Hf2GaB6 (P6/mmm)
functional: DFT-HSE06
incompressibility: 199 GPa